{"compound": "magnesium cyanamide", "space_group": "#166", "method": "r2SCAN meta-GGA", "density [g/cm³]": 2.47, "energy above competing phases [meV/atom]": -317, "cohesive energy [eV/atom]": 5.48}
{"compound": "Lu₂₄Cu₇FeO₄₈", "space_group": "#2", "method": "r²SCAN+U", "density [g/cm³]": 9.29, "energy above competing phases [meV/atom]": 41}
{"compound": "Ta₂VC₂", "space_group": "#166", "method": "r2SCAN meta-GGA", "density [g/cm³]": 12.21, "energy above competing phases [meV/atom]": 66, "cohesive energy [eV/atom]": 7.79, "states at Fermi level [per eV per atom]": 0.32}
{"compound": "Pd₃Te₄", "space_group": "#12", "method": "r2SCAN meta-GGA", "density [g/cm³]": 8.33, "energy above competing phases [meV/atom]": 12, "cohesive energy [eV/atom]": 3.40, "states at Fermi level [per eV per atom]": 0.44}
{"compound": "PrZnGeO", "space_group": "#129", "method": "r2SCAN meta-GGA", "density [g/cm³]": 6.44, "states at Fermi level [per eV per atom]": 0.355}
{"compound": "Cu₂ZnGeTeS₃", "space_group": "#8", "method": "r²SCAN+rVV10", "density [g/cm³]": 5.03, "energy above competing phases [meV/atom]": 50, "cohesive energy [eV/atom]": 3.65}
{"compound": "palladium monotelluride", "space_group": "#84", "method": "r²SCAN+rVV10", "density [g/cm³]": 8.07, "energy above competing phases [meV/atom]": 74, "cohesive energy [eV/atom]": 3.78, "states at Fermi level [per eV per atom]": 0.15, "measured": "PdTe (P63/mmc): cohesive energy 626 kJ/mol, or 3.24 eV per atom (heats of formation); PdTe (kotulskite, nickeline type, P63/mmc): density 9.18 g/cm³"}
{"compound": "monoclinic Cu2GeS3", "space_group": "Cc", "method": "r2SCAN meta-GGA", "density [g/cm³]": 4.49, "energy above competing phases [meV/atom]": 9, "cohesive energy [eV/atom]": 3.82, "measured": "density 4.413 g/cm³ (monoclinic, calculated from X-ray cell)"}
{"compound": "Dy₆Ni₂Sn", "space_group": "#71", "method": "r²SCAN+rVV10", "density [g/cm³]": 9.03, "energy above competing phases [meV/atom]": 37, "states at Fermi level [per eV per atom]": 0.81}
{"compound": "aluminate sodalite Sr₄Al₆O₁₂S", "method": "r2SCAN meta-GGA", "density [g/cm³]": 3.07, "energy above competing phases [meV/atom]": 8, "cohesive energy [eV/atom]": 6.10}
{"compound": "Sm₂CuAs₃O", "space_group": "#62", "method": "r2SCAN meta-GGA", "density [g/cm³]": 7.34, "energy above competing phases [meV/atom]": -7, "states at Fermi level [per eV per atom]": 0.11}
{"compound": "ordered ZnTe₀.₅S₀.₅", "space_group": "#122", "method": "r2SCAN meta-GGA", "density [g/cm³]": 5.09, "energy above competing phases [meV/atom]": 39, "cohesive energy [eV/atom]": 2.78}
{"compound": "CaNiF₆", "space_group": "#148", "method": "r2SCAN meta-GGA", "density [g/cm³]": 3.46, "energy above competing phases [meV/atom]": -95, "cohesive energy [eV/atom]": 4.18}
{"compound": "B1 zirconium nitride", "method": "r²SCAN+rVV10", "density [g/cm³]": 7.29, "cohesive energy [eV/atom]": 7.41, "states at Fermi level [per eV per atom]": 0.322, "measured": "density 7.32 g/cm³ (fcc), cohesive energy 7.25 eV per atom (NaCl type)"}
{"compound": "Ca₂Pd₃Cu", "space_group": "#166", "method": "r²SCAN+rVV10", "density [g/cm³]": 7.14, "energy above competing phases [meV/atom]": -28, "cohesive energy [eV/atom]": 4.26, "states at Fermi level [per eV per atom]": 0.36}
{"compound": "Co₄AlGe₃", "space_group": "#146", "method": "DFT (PBEsol)", "density [g/cm³]": 8.43, "energy above competing phases [meV/atom]": 17, "states at Fermi level [per eV per atom]": 0.72}
{"compound": "sulvanite-type copper tantalum sulfide", "space_group": "#215", "method": "r2SCAN meta-GGA", "density [g/cm³]": 5.01, "energy above competing phases [meV/atom]": -64, "cohesive energy [eV/atom]": 4.65}
{"compound": "ordered Cd₀.₂₅Zn₀.₇₅S", "space_group": "#215", "method": "r²SCAN+rVV10", "density [g/cm³]": 4.39, "energy above competing phases [meV/atom]": 17, "cohesive energy [eV/atom]": 3.24}
{"compound": "Heusler ScNi₂Ga", "method": "r2SCAN meta-GGA", "density [g/cm³]": 7.19, "energy above competing phases [meV/atom]": 28, "cohesive energy [eV/atom]": 4.59, "states at Fermi level [per eV per atom]": 0.58}
{"compound": "SrCuTeF", "space_group": "#129", "method": "r2SCAN meta-GGA", "density [g/cm³]": 5.98, "energy above competing phases [meV/atom]": 11, "cohesive energy [eV/atom]": 4.33}
{"compound": "Ba₃Bi₂MgO₉", "space_group": "#164", "method": "r²SCAN+rVV10", "density [g/cm³]": 7.56, "energy above competing phases [meV/atom]": -29, "cohesive energy [eV/atom]": 4.88}
{"compound": "Sr2Au17", "space_group": "R-3m", "method": "r²SCAN+rVV10", "density [g/cm³]": 15.73, "energy above competing phases [meV/atom]": 3, "cohesive energy [eV/atom]": 3.90, "states at Fermi level [per eV per atom]": 0.21}
{"compound": "HgTi₃N₂", "space_group": "#194", "method": "r2SCAN meta-GGA", "density [g/cm³]": 8.17, "energy above competing phases [meV/atom]": 17, "cohesive energy [eV/atom]": 5.41, "states at Fermi level [per eV per atom]": 0.26}
{"compound": "Ti3P-type La₃Ge", "space_group": "#86", "method": "r2SCAN meta-GGA", "density [g/cm³]": 6.28, "energy above competing phases [meV/atom]": 11, "cohesive energy [eV/atom]": 4.49}